First-principles data

[PBEsol (partly with r²SCAN force constants) + T-matrix] 4H-SiC, Mg-on-Si substitution (Mg(Si)), 4H polytype, quasi-cubic (k) Si site, charge -2 (remark: not checked against measurements; the defect's scattering is probably a little low; a charged defect's resonance can depend on the cell's size): minimum resonant phonon-scattering frequency, sharp or broad, from the phase shifts δ(ω) = 7.5 THz
[r²SCAN + T-matrix] cubic boron arsenide (F-43m), boron-site zinc, defect charge of -1 (remark: not checked against measurements): minimum resonant phonon-scattering frequency, sharp or broad, from the phase shifts δ(ω) = 3.6 THz
[PBEsol (partly with r²SCAN force constants) + T-matrix] β-Si3N4 (P63/m), As interstitial defect (As(i)), charge +2, 1 unpaired electron (remark: not checked against measurements; the defect's scattering is probably a little low; a charged defect's resonance can depend on the cell's size; leaves out scattering by the defect's spin or reorientation; this method makes the pure crystal's conductivity far too high; rough, as an atom is too loosely held to be harmonic): minimum resonant phonon-scattering frequency, sharp or broad, from the phase shifts δ(ω) = 1.6 THz
[HSE06 (partly with r²SCAN force constants) + T-matrix] B1 MgO, Fe interstitial defect (Fe(i)), charge +1, 3 unpaired electrons (remark: not checked against measurements; the defect's scattering is probably a little low; a charged defect's resonance can depend on the cell's size; leaves out scattering by the defect's spin or reorientation; rough, as an atom is too loosely held to be harmonic): minimum resonant phonon-scattering frequency, sharp or broad, from the phase shifts δ(ω) = 0.52 THz